Computed values

We ran RPBE on rescaled PBEsol geometries on the solute W on the (0001) surface of Ru (space group P63/mmc) (unreconstructed, with the A step (close-packed, with a square microfacet), on the vicinal (01-19) surface with terraces 10.5 Å wide on average, between A and B steps in turn, one W per 8.1 Å of step, with W in place of a step-edge Ru atom) and found that its W magnetic moment is 0.0 μB.